At the DFT-PBEsol level, SbFeO3 (R3c) (ISPIN = 1) shows a density of states N(E) averaged over approximately E_F ± 0.2 eV of 0.781 states/eV per atom.
According to DFT-PBEsol, PdPtIr2Si4 (Pm) has a density of states N(E) averaged over approximately E_F ± 0.2 eV of 0.151 states/eV per atom.
At the DFT-PBEsol level, WVSi4 (Cmmm) (+0.5% [100] uniaxial strain) shows a density of states N(E) averaged over approximately E_F ± 0.2 eV of 0.328 states/eV per atom, a ΔE vs. the undeformed cell of 0.415 meV/atom and a σ (uniaxial, tension positive) of 2.155 GPa.
According to DFT (LDA), SnGe (Imm2) (+1% equibiaxial strain in (010)) (remark: doubtful) has a density of states N(E) averaged over approximately E_F ± 0.2 eV of 0.131 states/eV per atom.